DFT results

| formula | space group | system | theory | remark | result |
|---|---|---|---|---|---|
| Pt | Fm-3m | free-standing 0.78 nm thick (100) film, 4 atomic layers, 300 K, current along [011] | RPBE on rescaled PBEsol geometries | not checked against measurements | ballistic conductance per width 15.6 G₀/nm; ballistic conductance per cross-sectional area 1.51 ×10¹⁵ S/m²; ratio to the bulk's ballistic conductance per area 0.752; ratio to the bulk's conductivity (at the same constant relaxation time) 0.530 |
| otherwise H-terminated Si(110) | - | band of the bend of GeH bonded to Ge and two Si (2 modes per cell) at the reacting site after the step Si2H6(g) → Si2H5* + H* (at two bonded surface atoms (bare Ge and bare Ge)), 1.3 nm² cell | rev-vdW-DF2 | the product may have lower forms | harmonic wavenumber (intensity-weighted mean) 556 cm-1 |
| bare Ru(0001) | - | reaction CoCp(CO)2 → Co(C5H5)(CO)* + CO* (CoCp(CO)2 = dicarbonyl(cyclopentadienyl)cobalt) at a full inhibitor layer of acetylacetone (enol) (bound by Hacac → C5H7O2* + ½ H2; 2.5 per nm²), 1.57 nm² cell, gas at 10 Pa | transition-state theory on r²SCAN+rVV10 | not checked against measurements; from a constrained structure, not a true saddle; the inhibitors move aside, over an unknown barrier; the top may be a constrained point on the way into the layer; with estimated vibrations | log10 of the net rate per site in s⁻¹, ignoring competing reactions (150 °C) -4.0; log10 of the net rate per site in s⁻¹, ignoring competing reactions (250 °C) -3.5; log10 of the net rate per site in s⁻¹, ignoring competing reactions (350 °C) -3.1 |
| selenium–palladium neutral-atom pair in isolation | - | lowest electronic state found, relative to the separate atoms | scalar-relativistic ωB97M-V | not checked against measurements | interaction energy (1.4 Å apart) 24.54 eV; interaction energy (1.5 Å apart) 14.32 eV; interaction energy (1.6 Å apart) 7.791 eV; interaction energy (1.8 Å apart) 1.045 eV; interaction energy (2 Å apart) -1.411 eV |
| CsCl-type TiRh | - | - | GGA-PBEsol | not checked against measurements; the lattice has imaginary phonons at 295 K in one or more functionals | Fermi surface area summed over both spins 58.2 Å⁻²; mean Fermi velocity 4.14 ×10⁵ m/s; density of states at the Fermi level 1.39 states/(eV atom) |
| N_Co defect 3.0 Å beneath the Co/Si-terminated (100) surface of CoSi | - | N relaxes off the site | rev-vdW-DF2 | this method missed its lab check on pure metals; the clean slab may be magnetic | substitution energy (N taken from gaseous NH3 minus 3/2 H2, Co returned to ferromagnetic solid Co) 3.39 eV |
| Pca2_1 HfO2 (100) slab in vacuum (6 cation layers) | - | polar axis c, with 1 × (3 O replaced by 2 N) on each face per 25 Å² cell | one-shot HSE06 on r²SCAN+rVV10 orbitals and geometries | not checked against measurements | surface energy (mean of both faces, relative to the crystal and free NH3 and H2O at 0 K) 5.14 J/m2; energy relative to the bulk monoclinic (P21/c) phase and free NH3 and H2O at 0 K 1422.1 meV per cation; energy of the crystal that it was cut from relative to the bulk monoclinic (P21/c) phase 71.9 meV per cation; energy change from the bare film (per 3 O replaced by 2 N, taking up NH3 and giving off H2O, negative if favorable) 5.687 eV; change in ionisation energy from the bare film (from the bulk band edge, mean of both faces) -0.19 eV |
| HfZrO4 | No. 7 | Mg_Hf defect, polar orthorhombic phase, Hf and Zr in alternate (001) planes, charge -2, atom: Hf with 7 O at 2.05 to 2.28 Å, 3.6 Å from the defect | r²SCAN | - | Bader charge of Hf (ground state) 2.65 e; change in the Bader charge of Hf (from the perfect crystal) -0.01 e |
| isolated AlN(10-10) slab of 2 cation planes built from the P6_3mc wurtzite phase | - | bare | r²SCAN+rVV10 | not checked against measurements; it may have no barrier to the lower form; only metastable | surface energy (mean of both faces) 2.47 J/m2; energy relative to the bulk wurtzite (P63mc) phase 1186.8 meV per cation; energy above the lowest structure found for this film 74 meV per cation; magnitude of the difference between its faces' vacuum levels 0.00 eV |
| ε-NiIn | No. 191 | r2SCAN structure | r²SCAN + Boltzmann transport with a constant mean free path | not checked against measurements | transverse orbital magnetoresistance Δρ/ρ (averaged over three axes, with field times mean free path at 100 T nm) 0.74 %; transverse orbital magnetoresistance Δρ/ρ (averaged over three axes, with field times mean free path at 1000 T nm) 21 %; longitudinal orbital magnetoresistance Δρ/ρ (averaged over three axes, with field times mean free path at 100 T nm) 0.39 %; longitudinal orbital magnetoresistance Δρ/ρ (averaged over three axes, with field times mean free path at 1000 T nm) 10 % |
| one Sr atom on free-standing monolayer 1H-TaS2 with one Ta vacancy | - | - | RPBE on rev-vdW-DF2 geometries | the same calculation in r2SCAN+rVV10 missed its lab check; the highest hop lies on one face, not in the crossing | energy relative to the free atom (at the transition state for passing through) -3.55 eV; energy relative to an adatom on the pristine sheet (at the transition state for passing through) 0.56 eV |
| amorphous In2O3 (a-In2O3) | - | In atom (neighbours O at 2.12, 2.14, 2.18, 2.21, 2.22 and 2.29 Å; nearest metal In at 3.00 Å; 4.63 Å from the defect) at an O vacancy holding one H (charge 0; as H on metal; the missing O was bonded to 3 In; nearest metals In at 1.6 Å, In at 2.1 Å, In at 2.4 Å, In at 3.1 Å and In at 3.8 Å) | LAK on r²SCAN geometries | a learned potential made the glass; this form is never the stable one in HSE06 | net s spin on the atom (in its PAW sphere) 0.003 electrons; net p spin on the atom (in its PAW sphere) 0.003 electrons; net d spin on the atom (in its PAW sphere) 0.002 electrons |